Simulation summary

[r2SCAN+U] RbFeP3O9 (P1): nearest neighbours (P–O) = 1.48 Å, nearest neighbours (Fe–O) = 2.10 Å, nearest neighbours (Rb–O) = 2.86 Å
[r2SCAN+rVV10] Na2CaZn2Se4 (C2/m): volume = 24.1 Å³/atom
[r2SCAN] Rh2InSn2 (Pmmn): electrons per atom (filled shells, Rh 4d) = 8.5, band centre from the Fermi level (filled shells, Rh 4d) = -2.65 eV, electrons per atom (filled shells, In 5s) = 1.1, band centre from the Fermi level (filled shells, In 5s) = -6.60 eV, electrons per atom (filled shells, In 5p) = 2.0, band centre from the Fermi level (filled shells, In 5p) = -4.16 eV
[r2SCAN] SrNiPdSb2 (P4/nmm): nearest neighbours (Ni–Sb) = 2.57 Å, nearest neighbours (Pd–Sb) = 2.68 Å, nearest neighbours (Sr–Ni) = 3.40 Å
[r2SCAN] CaLa2Ni4In2 (C2/m): reflectance (450 nm) = 52 %, reflectance (550 nm) = 54 %, reflectance (633 nm) = 54 %, reflectance (650 nm) = 54 %
[r2SCAN+U] NaBa3MoO6 (C2/c): mean electron effective mass = 1.60 m_e
[r2SCAN] Y6C2PS3 (C2/m): elastic constant (C11) = 204 GPa, elastic constant (C12) = 51.2 GPa, elastic constant (C13) = 57.4 GPa, elastic constant (C22) = 204 GPa, elastic constant (C23) = 56.8 GPa, elastic constant (C33) = 186 GPa
[r2SCAN+rVV10] Ba3ThSe7 (Imm2): mean electron effective mass = 0.40 m_e
[r2SCAN+rVV10] La4BiPS2 (P2/m): unscreened plasma energy of free electrons = 3.23 eV, least unscreened plasma energy over polarisations = 2.98 eV, lowest plasmon = 1.37 eV, width of clear window above plasmon = 0.00 eV, sunlight absorbed by an opaque piece = 64 %, daylight through a 10 nm film = 55 %
[HSE06] K2CePuO4 (P2/m): sizes of the largest moments within atomic spheres (Pu) = 4.43 μB, sizes of the largest moments within atomic spheres (Ce) = 0.94 μB
[r2SCAN] CaGa2TeO6 (C2/c): distance to the next valence band = 0.00 eV
[r2SCAN] KOCN (Ima2): volume = 15.9 Å³/atom
[r2SCAN] RhPtGaAl (P4mm): reflectance (450 nm) = 39 %, reflectance (550 nm) = 44 %, reflectance (633 nm) = 56 %, reflectance (650 nm) = 58 %
[r2SCAN] LaCuTeS (P21/c): shear modulus = 34.4 GPa, Young's modulus = 87.8 GPa, Poisson ratio = 0.27, density = 6.33 g/cm³, hydrostatic bulk modulus = 64.1 GPa, universal anisotropy index = 0.26
[r2SCAN] PrFe2Si2 (I4/mmm): nearest neighbours (Fe–Si) = 2.43 Å, nearest neighbours (Pr–Si) = 3.08 Å
[r2SCAN] MgPt4ZnGa2 (R-3m): states at the Fermi level = 0.41 per eV per atom